1. TaCuO3 in C2/m: r2SCAN lowest zone-center optical phonon frequency (negative if imaginary) 44.10 cm-1, one-third of the trace of the high-frequency dielectric tensor 4.903, n_avg (long-wavelength limit, mean over directions) 2.214